First-principles data

With harmonic transition-state theory on rev-vdW-DF2, we obtain for RhCl(PF3)2(a) + Zn(C2H5)(a) → Rh(PF3)2(a) + Zn(C2H5)Cl(a) on a Rh(111) surface (remark: this method missed its lab check on barriers; only an estimate, as no saddle converged; a reactant or product has no intact minimum) a log10 of the forward rate constant in s⁻¹ (200 °C, per site at unit coverages) of 6.9, a log10 of the forward rate constant in s⁻¹ (300 °C, per site at unit coverages) of 8.0 and a log10 of the forward rate constant in s⁻¹ (400 °C, per site at unit coverages) of 8.7.
With ωB97X-D3(BJ), we obtain for gaseous Cr(acac)3 (name: tris(acetylacetonato)chromium) a Cr-O distance (center to ligand) of 1.969 Å, a smallest O-Cr-O angle of 89 degrees and a largest O-Cr-O angle of 179 degrees.
With r2SCAN+rVV10, we obtain for P42/nmc-phase HfO2 whose cation sites are 18.8% La and whose O sites are 4.69% vacant, the vacancies compensating the dopant (cell and ions relaxed to zero stress, single Hf26La6O61 SQS cell) (remark: this method missed its lab check; the polar phase is strongly distorted; the tetragonal cell is distorted, and is tetragonal only on average) an energy relative to the polar Pca21 phase of -47.0 meV per formula unit.
Calculations on the reaction IrF2Cl(g) → IrF2(g) + Cl(g) with r2SCAN-D4//ωB97X-D3(BJ) (remark: not checked against measurements) yield a bond dissociation energy at 0 K of 3.05 eV.
Calculations on a C atom (in C3H8N; bonded to 2 H, N and C) of the adsorbed product of the step Hf(NEtMe)4 → Hf(NEtMe)3* + NEtMe* on bare wurtzite ZnO(10-10) surface (surface concentration Γ = 0.75 nm⁻²) with HSE06 ΔSCF on r2SCAN+rVV10 geometries (remark: its lab check passed, but had no case like this; the product may have lower forms) yield a core-level C 1s binding energy (from the vacuum level of the adsorbate-free surface, calibrated to one measured line) of 290.16 eV.
With optB88-vdW//r2SCAN+rVV10, we obtain for the reaction [I]* + Hf(NMe2)4 → NMe2* + [I]Hf(NMe2)3* (Hf(NMe2)4 = tetrakis(dimethylamido)hafnium) at a full inhibitor layer of iodoethane (bound by EtI → C2H4* + I* + ½ H2; 2.5 per nm²), less one molecule per cell, on bare ruthenium(0001) (surface cell area 1.57 nm²) (remark: not checked against measurements) a transition-state energy (relative to the separated reactants) of -0.15 eV, an activation barrier (from the adsorbed state) of 0.67 eV, a reaction energy (from the separated reactants to the adsorbed products) of -0.50 eV and a reaction energy (from the separated reactants to the separated products) of 0.95 eV.
Calculations on loss of one H atom from adsorbed SiHCH3 to the surface, forming SiCH3* and H*, on Si-terminated WSi2(112) in the tetragonal phase with rev-vdW-DF2 (remark: not checked against measurements) yield a reaction energy (each species adsorbed separately) of -0.24 eV.
Calculations on a coherent periodic TiO2/SiO2 multilayer in the anatase structure with (001)-oriented layers (1/1 cation-plane stacking, zero stress, I-4m2, ideal anatase axes a ≤ b) with GGA-PBEsol (remark: not checked against measurements) yield a lattice constant a of 3.596 Å, a lattice constant b of 3.596 Å, a lattice constant c of 9.320 Å and a volume per formula unit of 30.13 Å³.
With r²SCAN, we obtain for heavily bismuth-doped 3C-SiC (F-43m) with 1.56% carbon-site substitution (7.6×10²⁰ cm⁻³) (periodically repeated neutral dopants, lattice constants fixed at the undoped r2SCAN values, no SOC) (remark: not checked against measurements) a calculated band gap of the undoped host of 1.720 eV.
Calculations on the reaction SiH4* + I* → SiH3* + HI* on Si-terminated TaSi2(10-12) with r2SCAN+rVV10//rev-vdW-DF2 (remark: not checked against measurements; the surface itself rearranges) yield a reaction energy (each species adsorbed separately) of 1.32 eV.
Calculations on Ag in place of one Al atom 1.1 Å below the Al-terminated Al3Ti(110) surface with r2SCAN+rVV10 on rescaled rev-vdW-DF2 geometries (remark: the same calculation in rev-vdW-DF2 missed its lab check on pure metals) yield a substitution energy (Ag taken from solid Ag, Al returned to solid Al) of 1.17 eV and a segregation energy (from the like site 4.0 Å deep, negative if this site is favored) of -0.44 eV.
With harmonic transition-state theory on rev-vdW-DF2, we obtain for the reaction MoNI* + H* → MoN* + HI* on Mo/N-terminated β-Mo2N(001) (remark: this method missed its lab check on barriers; only an estimate, as no saddle converged) a log10 of the forward rate constant in s⁻¹ (200 °C, per site at unit coverages) of -14.4, a log10 of the forward rate constant in s⁻¹ (300 °C, per site at unit coverages) of -9.6, a log10 of the forward rate constant in s⁻¹ (400 °C, per site at unit coverages) of -6.3 and a log10 of the backward rate constant in s⁻¹ (300 °C, per site at unit coverages) of 11.5.